According to PBEsol, Ca₅MnSe₆ (C2/m, #12) has a calculated widest gap in the density of states around EF of 1.129 eV and a calculated occupied-unoccupied gap of 1.129 eV.